Computed values

Q: What does r2SCAN+rVV10 give for orthorhombic ScInSe3 in No. 36?
A: The V/N is 27 Å³/atom.

Q: What does r2SCAN+rVV10 give for monoclinic HgZn2O3 in No. 7?
A: The formation enthalpy is -1.2 eV/atom.

Task: estimate the r2SCAN result for monoclinic ZrTi3CrMn3Fe4 in No. 8.
Answer: total magnetic moment per atom 0.9 μB/atom

Task: estimate the r2SCAN result for orthorhombic MoMn5C2 in No. 65.
Answer: ρ 7.03 g/cc, ΔE vs. competing phases 158 meV/atom, cohesive energy per atom 4.56 eV/atom and DOS at EF 0.37 per eV per atom

Task: estimate the r2SCAN result for LiSi3BO8 in P-1.
Answer: formation enthalpy -2.9 eV/atom

Q: What does r2SCAN give for Zr3Ti2Mn3 in P6mm?
A: The V/N is 18 Å³/atom.

Q: What does r2SCAN+rVV10 give for monoclinic BiGaCl6(20-1) in No. 8?
A: The specific surface energy is 0.2 J/m2.

Q: What does r2SCAN give for BaNiC in C2/m (remark: the magnetic order is undecided)?
A: The total magnetic moment per atom is 0.0 μB/atom.